Calculated properties

GeSb in Fm-3m, on the lattice of AuSb | r2SCAN meta-GGA | average nearest-neighbor distance: 2.850 Å | mean Ge-site bond distance (CN = 6): 2.850 Å
NiPt5Rh2 in I4/mmm | MACE-MPA-0 (machine-learned potential) | formation energy per atom: -0.03 eV atom⁻¹
Sb2Al2PAs3 in R3m | HSE06 hybrid DFT | computed VBM–CBM gap: 0.00 eV
Lu2Mn3NiSn4 in C222 | HSE06 hybrid DFT (remark: doubtful) | formation energy per atom: -0.26 eV atom⁻¹